V_Ga decorated with H near the a-SiO2/a-InGaZnO4 interface (2.6 Å into the amorphous InGaZnO4 from interface 1) was studied in TASK (remark: one site in one model; the glass itself may hold the carrier; the same calculation in HSE06 missed its lab check), where its thermodynamic transition level ε(+1/0) relative to the valence band maximum of amorphous InGaZnO4 equals 0.54 eV. Within HSE06, a near-interface O vacancy with added NH, for a-Al2O3 on a-InGaZnO4 (0.7 Å into the amorphous InGaZnO4 from interface 2) (remark: one site in one model; a metastable level; the glass itself may hold the carrier; the passivant doesn't stay bonded at the defect; includes a wider rearrangement of the stack; an unsure charge correction; this method missed its lab check) is found to have a thermodynamic transition level ε(+4/+3) relative to the valence band maximum of amorphous InGaZnO4 of 0.56 eV and a thermodynamic transition level ε(+3/+2) relative to the valence band maximum of amorphous InGaZnO4 of 0.55 eV.